Calculated properties

PdPtSi2 (space group Pmn21), +3% biaxial strain in the (001) plane, other dimensions held / DFT-r2SCAN / electronic density of states near the Fermi level (within about 0.2 eV) 0.252 states/eV per atom / E_strain 29.40 meV/atom / mean in-plane stress (negative in compression) 9.755 GPa